Calculated properties

| crystal | space group | system | theory | remark | surface formation energy [J m-2] |
|---|---|---|---|---|---|
| Cd1 S3 Zn2 | Cc | (010) slab, 11.7 Å film | GGA-PBEsol | - | 0.49 |
| Al1 Ca1 Ga2 Mg1 | I-4m2 | (100) slab, 6.4 Å film | PET-OMat-S (machine-learned potential) | - | 0.84 |
| Hf1 N1 Ta1 | P4/nmm | (100) slab, 4.9 Å film | r²SCAN | - | 2.68 |
| Co1 Fe2 Ni3 | P-3m1 | (10-10) slab, 8.5 Å film | DFT-LDA | doubtful: it includes the strain energy of another functional's geometry | 2.96 |